HSE06 + spin-orbit coupling predicts that Si0.0625Ge0.84375Sn0.09375/Zn0.5625Cd0.4375S0.6875Se0.3125 on Ge(110) (remark: this method failed a lab check: barrier for electrons) has a conduction band lineup (Zn₀.₅₆₂₅Cd₀.₄₃₇₅S₀.₆₈₇₅Se₀.₃₁₂₅ measured from Si₀.₀₆₂₅Ge₀.₈₄₃₇₅Sn₀.₀₉₃₇₅) of -0.090 eV. HSE06 + spin-orbit coupling gives the junction between GaP₀.₀₆₂₅As₀.₉₃₇₅ and Al₀.₈₁₂₅In₀.₁₈₇₅As on a (001) GaAs substrate a conduction band lineup (Al0.8125In0.1875As measured from GaP0.0625As0.9375) of 0.107 eV, a valence band lineup (GaP0.0625As0.9375 measured from Al0.8125In0.1875As) of 0.387 eV, a theoretical bandgap of GaP0.0625As0.9375 of 1.354 eV and a theoretical bandgap of Al0.8125In0.1875As of 1.848 eV. HSE06 + spin-orbit coupling gives the junction between In₀.₄₃₇₅Al₀.₅₆₂₅As₀.₃₇₅P₀.₆₂₅ and GaAs on a (001) GaAs substrate a conduction band lineup (GaAs measured from In₀.₄₃₇₅Al₀.₅₆₂₅As₀.₃₇₅P₀.₆₂₅) of -0.191 eV, a valence band lineup (In₀.₄₃₇₅Al₀.₅₆₂₅As₀.₃₇₅P₀.₆₂₅ measured from GaAs) of -0.523 eV, a theoretical bandgap of In₀.₄₃₇₅Al₀.₅₆₂₅As₀.₃₇₅P₀.₆₂₅ of 2.019 eV and a theoretical bandgap of GaAs of 1.304 eV. HSE06 + spin-orbit coupling predicts that the junction between AlP and Al₀.₆₈₇₅In₀.₃₁₂₅P on a (110) AlP substrate has a conduction band lineup (Al0.6875In0.3125P measured from AlP) of -0.007 eV, a valence band lineup (AlP measured from Al0.6875In0.3125P) of -0.405 eV, a theoretical bandgap of AlP of 2.250 eV and a theoretical bandgap of Al0.6875In0.3125P of 1.838 eV. HSE06 + spin-orbit coupling gives Cd0.0625Mg0.9375S/Hg0.5Zn0.5S on GaAs(110) a conduction band lineup (Hg₀.₅Zn₀.₅S measured from Cd₀.₀₆₂₅Mg₀.₉₃₇₅S) of -1.535 eV, a valence band lineup (Cd₀.₀₆₂₅Mg₀.₉₃₇₅S measured from Hg₀.₅Zn₀.₅S) of -1.156 eV, a theoretical bandgap of Cd₀.₀₆₂₅Mg₀.₉₃₇₅S of 4.265 eV and a theoretical bandgap of Hg₀.₅Zn₀.₅S of 1.574 eV. HSE06 + spin-orbit coupling gives the junction between MgTe₀.₁₈₇₅S₀.₈₁₂₅ and CdS on a (001) Zn₀.₀₆₂₅Mg₀.₉₃₇₅Se substrate a conduction band lineup (CdS measured from MgTe0.1875S0.8125) of -1.385 eV, a valence band lineup (MgTe0.1875S0.8125 measured from CdS) of 0.166 eV, a theoretical bandgap of MgTe0.1875S0.8125 of 3.283 eV and a theoretical bandgap of CdS of 2.064 eV. a dielectric-dependent hybrid + spin-orbit coupling gives the junction between β-Ga₂O₃ and β-AlGa₀.₇₅In₀.₂₅O₃ on a (2̄01) β-Ga₂O₃ substrate a conduction band lineup (β-AlGa0.75In0.25O3 measured from β-Ga2O3) of 0.657 eV, a theoretical bandgap of β-Ga₂O₃ of 5.050 eV and a theoretical bandgap of β-AlGa0.75In0.25O3 of 5.746 eV. Experiment gives the interface of GaSb with AlSb a conduction band offset of 0.49 eV (AlSb's edge is the higher) and a valence band offset of 0.4 eV (GaSb's edge is the higher, superlattice). HSE06 + spin-orbit coupling gives the junction between AlSb and GaSb on a (110) GaSb substrate a conduction band lineup (GaSb measured from AlSb) of -0.417 eV, a valence band lineup (AlSb measured from GaSb) of -0.422 eV, a theoretical bandgap of AlSb of 1.433 eV and a theoretical bandgap of GaSb of 0.593 eV. HSE06 + spin-orbit coupling gives In0.1875Ga0.8125N/Al0.8125Ga0.1875N on GaN(0001) a conduction band lineup (Al₀.₈₁₂₅Ga₀.₁₈₇₅N measured from In₀.₁₈₇₅Ga₀.₈₁₂₅N) of 1.560 eV, a theoretical bandgap of In₀.₁₈₇₅Ga₀.₈₁₂₅N of 2.385 eV and a theoretical bandgap of Al₀.₈₁₂₅Ga₀.₁₈₇₅N of 4.669 eV. HSE06 + spin-orbit coupling predicts that the junction between Ge0.125Si0.875 and Ge0.25Si0.75 on a (001) Ge0.25Si0.75 substrate has a conduction band lineup (Ge0.25Si0.75 measured from Ge0.125Si0.875) of 0.103 eV, a valence band lineup (Ge0.125Si0.875 measured from Ge0.25Si0.75) of -0.080 eV, a theoretical bandgap of Ge0.125Si0.875 of 0.997 eV and a theoretical bandgap of Ge0.25Si0.75 of 1.020 eV. HSE06 + spin-orbit coupling predicts that Al0.8125Ga0.1875As/Al0.125Ga0.875As on GaAs(001) has a conduction band lineup (Al₀.₁₂₅Ga₀.₈₇₅As measured from Al₀.₈₁₂₅Ga₀.₁₈₇₅As) of -0.126 eV, a valence band lineup (Al₀.₈₁₂₅Ga₀.₁₈₇₅As measured from Al₀.₁₂₅Ga₀.₈₇₅As) of -0.402 eV, a theoretical bandgap of Al₀.₈₁₂₅Ga₀.₁₈₇₅As of 1.967 eV and a theoretical bandgap of Al₀.₁₂₅Ga₀.₈₇₅As of 1.439 eV. a dielectric-dependent hybrid + spin-orbit coupling gives the junction between β-Al0.25In0.25Ga1.5O3 and β-Ga1.75Al0.25O3 on a (001) β-Ga1.75Al0.25O3 substrate a conduction band lineup (β-Ga1.75Al0.25O3 measured from β-Al0.25In0.25Ga1.5O3) of 0.216 eV, a theoretical bandgap of β-Al₀.₂₅In₀.₂₅Ga₁.₅O₃ of 5.082 eV and a theoretical bandgap of β-Ga1.75Al0.25O3 of 5.297 eV. HSE06 + spin-orbit coupling gives the junction between In₀.₈₁₂₅Al₀.₁₈₇₅As₀.₈₁₂₅Sb₀.₁₈₇₅ and GaSb on a (001) GaSb substrate a conduction band lineup (GaSb measured from In₀.₈₁₂₅Al₀.₁₈₇₅As₀.₈₁₂₅Sb₀.₁₈₇₅) of 0.638 eV, a valence band lineup (In₀.₈₁₂₅Al₀.₁₈₇₅As₀.₈₁₂₅Sb₀.₁₈₇₅ measured from GaSb) of -0.500 eV, a theoretical bandgap of In₀.₈₁₂₅Al₀.₁₈₇₅As₀.₈₁₂₅Sb₀.₁₈₇₅ of 0.451 eV and a theoretical bandgap of GaSb of 0.589 eV. a dielectric-dependent hybrid + spin-orbit coupling predicts that the junction between LaScO₃ and PbHfO₃ on a (001) BiLuO₃ substrate (remark: this method failed a lab check: barrier for electrons) has a conduction band lineup (PbHfO₃ measured from LaScO₃) of -2.205 eV. HSE06 + spin-orbit coupling gives In0.375Al0.375Ga0.25As/GaAs0.5625Sb0.4375 on InP(001) a conduction band lineup (GaAs₀.₅₆₂₅Sb₀.₄₃₇₅ measured from In₀.₃₇₅Al₀.₃₇₅Ga₀.₂₅As) of 0.024 eV, a valence band lineup (In₀.₃₇₅Al₀.₃₇₅Ga₀.₂₅As measured from GaAs₀.₅₆₂₅Sb₀.₄₃₇₅) of -0.505 eV, a theoretical bandgap of In₀.₃₇₅Al₀.₃₇₅Ga₀.₂₅As of 1.171 eV and a theoretical bandgap of GaAs₀.₅₆₂₅Sb₀.₄₃₇₅ of 0.690 eV. HSE06 + spin-orbit coupling gives the junction between Ga₀.₇₅In₀.₂₅P and Al₀.₇₅In₀.₂₅P on a (110) GaAs substrate a conduction band lineup (Al0.75In0.25P measured from Ga0.75In0.25P) of -0.166 eV, a valence band lineup (Ga0.75In0.25P measured from Al0.75In0.25P) of 0.421 eV, a theoretical bandgap of Ga0.75In0.25P of 1.899 eV and a theoretical bandgap of Al0.75In0.25P of 2.154 eV. HSE06 + spin-orbit coupling gives the junction between Ga₀.₅Al₀.₅N and Ga₀.₃₁₂₅Al₀.₆₈₇₅N on a (0001) AlN substrate a conduction band lineup (Ga0.3125Al0.6875N measured from Ga0.5Al0.5N) of 0.282 eV, a theoretical bandgap of Ga0.5Al0.5N of 4.367 eV and a theoretical bandgap of Ga0.3125Al0.6875N of 4.797 eV. a dielectric-dependent hybrid + spin-orbit coupling gives the junction between KSb₀.₅Ta₀.₅O₃ and PbTi₀.₅Zr₀.₅O₃ on a (001) KNbO₃ substrate (remark: this method failed a lab check: barrier for electrons) a conduction band lineup (PbTi0.5Zr0.5O3 measured from KSb0.5Ta0.5O3) of -0.368 eV. HSE06 + spin-orbit coupling gives the junction between CdS and Cd₀.₆₈₇₅Hg₀.₃₁₂₅S on a (001) ZnSe substrate a conduction band lineup (Cd0.6875Hg0.3125S measured from CdS) of -0.405 eV, a valence band lineup (CdS measured from Cd0.6875Hg0.3125S) of -0.232 eV, a theoretical bandgap of CdS of 2.041 eV and a theoretical bandgap of Cd0.6875Hg0.3125S of 1.403 eV. HSE06 + spin-orbit coupling predicts that the junction between Ge and AlP₀.₁₂₅As₀.₈₇₅ on a (110) GaAs substrate (remark: this method failed a lab check: barrier for electrons) has a conduction band lineup (AlP0.125As0.875 measured from Ge) of -0.034 eV. HSE06 + spin-orbit coupling gives the junction between Mg₀.₆₈₇₅Zn₀.₃₁₂₅S and ZnS on a (110) Zn₀.₂₅Mg₀.₇₅S substrate a conduction band lineup (ZnS measured from Mg0.6875Zn0.3125S) of -0.424 eV, a valence band lineup (Mg0.6875Zn0.3125S measured from ZnS) of -0.711 eV, a theoretical bandgap of Mg0.6875Zn0.3125S of 4.012 eV and a theoretical bandgap of ZnS of 2.877 eV. a dielectric-dependent hybrid + spin-orbit coupling predicts that the junction between PbHf0.75Zr0.25O3 and SrSnO3 on a (001) PbHf0.75Zr0.25O3 substrate (remark: this method failed a lab check: barrier for electrons) has a conduction band lineup (SrSnO3 measured from PbHf0.75Zr0.25O3) of -0.898 eV. a dielectric-dependent hybrid + spin-orbit coupling gives the junction between NaNbO3 and Pb0.5Ba0.5TiO3 on a (001) Pb0.5Ba0.5TiO3 substrate (remark: this method failed a lab check: barrier for electrons) a conduction band lineup (Pb0.5Ba0.5TiO3 measured from NaNbO3) of 0.145 eV. HSE06 + spin-orbit coupling gives the junction between MgS and Al0.25In0.75P on a (110) Al0.25In0.75P substrate (remark: this method failed a lab check: barrier for electrons) a conduction band lineup (Al0.25In0.75P measured from MgS) of -0.425 eV.